First-principles data

formula & space group & system & measured & functional & remark & magnetic moment [μB per atom] \\
\hline
hexagonal iron monogermanide & P6/mmm & - & FeGe (B20, P213): saturation moment per atom 0.5 μB (bulk, field-saturated helimagnet) & RPBE & - & 0.66 \\
CsMoF3 & Pm-3m & on the lattice of CsMnF3 & - & DFT (PBE) & - & 0.00 \\
tetragonal NiFe2 & I4/mmm & - & - & DFT-LDA & - & 1.86 \\
tetragonal vanadium(IV) oxide & I4_1/amd & pressure: 3 GPa & - & DFT (PBEsol) & - & 0.33 \\
FeCo2Ni & P4/mmm & - & - & DFT-LDA & - & 1.42 \\
HfCoNiSi2 & I-4m2 & - & - & DFT-LDA & - & 0.00 \\
cubic Al2PtTi & Fm-3m & at the lattice parameters of TiNiAl2 & - & DFT (PBEsol) & - & 0.53 \\
monoclinic NiPbCl4 & C2/m & (100) in-plane biaxial strain of -3% & - & DFT (PBE) & - & 0.33 \\
rhombohedral NbAlCr2Se6 & R3 & biaxially strained by +1.5% in the (0001) plane, cell otherwise fixed & - & HSE06 hybrid DFT & - & 0.40 \\
rhombohedral Pt3Fe2 & R-3m & (0001) in-plane biaxial strain of -1% & - & optB88-vdW & - & 1.26 \\
VSn4S9Se & P3m1 & -1.2% biaxial strain in the (0001) plane & - & PBE+D3(BJ) & - & 0.07 \\
trigonal NiCo4Rh & P3m1 & +0.75% uniaxial strain parallel to [1-100] & - & DFT (PBEsol) & - & 1.29 \\
tetragonal Cu2Pt7Co3Fe2 & P4mm & - & - & DFT (PBEsol) & - & 0.98 \\
CaFe2TiO6 & R3 & - & - & DFT (PBEsol) & - & 0.00 \\
hexagonal CuCo5 & P-62m & - & - & RPBE & - & 1.32 \\
cubic AgGdRb2Cl6 & Fm-3m & - & - & PBE+U & - & 0.70 \\
cubic Ni4CdCaO8 & F-43m & - & - & DFT-LDA & - & 0.26 \\
NiAs-type chromium monoantimonide & - & - & - & DFT-LDA & - & 1.39 \\
orthorhombic RuTiO4 & Pmn2_1 & - & - & DFT (PBEsol) & - & 0.01 \\
orthorhombic Cu5Fe3 & Pmm2 & - & - & DFT (PBE) & - & 0.99 \\
cubic MnV2Si & Fm-3m & - & - & r2SCAN+rVV10 & doubtful & 0.43 \\
monoclinic NiFeO2 & C2/m & +0.5% uniaxial strain parallel to [010] & - & DFT-LDA & - & 0.00 \\
GdFe2Si2 & I4/mmm & on the lattice of GdRu2Si2 & - & r2SCAN+rVV10 & - & 2.21 \\
monoclinic Cr8Zn3MgO16 & Cm & - & - & r2SCAN meta-GGA & - & 0.00 \\
NaCr2NbO6 & R3 & - & - & PBE+U & - & 0.60 \\
MnAu2 & I4/mmm & +3% biaxial strain in the (001) plane, other dimensions held & unstrained MnAu2 (I4/mmm): saturation moment per atom 1.16 μB (in a saturating field, field-induced ferromagnetic state, above 20 kOe) & AM05 & - & 1.35 \\
trigonal TaMnPSb & P3m1 & pressure: 2 GPa & - & DFT-LDA & - & 0.43 \\
trigonal Cr5P4I4 & P3m1 & (0001) in-plane biaxial strain of +3% & - & HSE06 hybrid DFT & - & 1.08 \\
tetragonal VTiSr2O6 & P4/mmm & +0.75% [100]/[001] shear strain & - & DFT (PBEsol) & - & 0.06 \\
tetragonal CrCuTe2 & P-4m2 & +2% uniaxial strain parallel to [100] & - & DFT (PBEsol) & - & 0.75 \\
Li3Cr3FeO8 & P-1 & - & - & PBE+U & - & 0.20 \\
fcc nickel & - & - & saturation moment per atom 0.604 μB (fcc, 0 K) & DFT (PBE) & - & 0.65 \\